Q: What does optB88-vdW give for Ba2RuAlO6 in Fm-3m (remark: not the ground state)?
A: The average DOS within approximately ±0.2 eV of the Fermi level is 0.294 states/eV per atom, the spin polarization around the Fermi energy is 33.32 % and the largest on-site spin moment is 1.473 μB.

Q: What does PBEsol give for Sn4S5 in I4/m (-1.2% biaxial strain in the (110) plane)?
A: The average DOS within approximately ±0.2 eV of the Fermi level is 0.407 states/eV per atom, the total energy per atom referenced to zero strain is 2.147 meV/atom and the average in-plane stress (tensile positive) is -1.239 GPa.

Task: estimate the WC result for PdAuAgIn in P42/mmc.
Answer: average DOS within approximately ±0.2 eV of the Fermi level 0.361 states/eV per atom

Q: What does mBEEF give for SrLiCu2 in R-3m (remark: doubtful)?
A: The average DOS within approximately ±0.2 eV of the Fermi level is 0.350 states/eV per atom.